DFT results

Crystal & Space group & System & Theory & Result \\
\hline
CsCl-type RhMg & Pm$\bar{3}$m & neutral Mg vacancy defect, 32-atom cell, Mg-rich & PET-MAD-S 1.6 (machine-learned potential) & ΔE$_f$ 3.55 eV \\
Pt$_3$Ti & - & (111)-oriented film, about 9 Å thick, with Pd for the outermost Pt & DFT-PBEsol & mean density of states in a window of roughly ±0.2 eV centred on E$_F$ 0.673 states/eV per atom \\
ordered W$_{0.5}$Mo$_{0.5}$Si$_2$ & Cmmm & neutral Si antisite on the Mo site, 36-atom cell & DFT-PBE & mean outward displacement of first-shell atoms from the defect site 0.032 Å; maximum displacement of a host atom from its unrelaxed position 0.049 Å \\
SnSi$_2$ & P$\bar{3}$m1 & P dopant on a Si site (next to 1 Si and 3 Sn), 1 in 16 & DFT (LDA) & calculated gap between the highest occupied and lowest unoccupied levels 0.000 eV \\